First-principles data

Y2BaO4 (space group Pnma)
functional: r2SCAN0
net magnetic moment μ: 0.00 μB per atom

Fe8In2Sn (space group C2/m)
functional: r2SCAN meta-GGA
net magnetic moment μ: 1.91 μB per atom

AuRhPr2 (space group P21/m)
functional: r2SCAN meta-GGA
remark: 4f moments left out
net magnetic moment μ: 0.00 μB per atom

V5C2 (space group P-1)
functional: r2SCAN meta-GGA
net magnetic moment μ: 0.00 μB per atom

ZrCa4N4 (space group P-1)
functional: HSE06 hybrid DFT
net magnetic moment μ: 0.00 μB per atom

Cu3NaTe2 (space group R-3m)
functional: r2SCAN meta-GGA
net magnetic moment μ: 0.00 μB per atom

Mg3HgO4 (space group Pmn21)
functional: r2SCAN+rVV10
net magnetic moment μ: 0.00 μB per atom

RuTiO4 (space group Cmmm)
functional: r2SCAN meta-GGA
net magnetic moment μ: 0.00 μB per atom

Al4CdAs4S (space group R3m)
functional: r2SCAN meta-GGA
net magnetic moment μ: 0.00 μB per atom

W3TiP4 (space group Pm)
functional: DFT (PBEsol)
net magnetic moment μ: 0.00 μB per atom

AlGaS3 (space group Cc)
functional: HSE06 hybrid DFT
net magnetic moment μ: 0.00 μB per atom

BeGeN2 (space group Pna21)
functional: r2SCAN+U
net magnetic moment μ: 0.00 μB per atom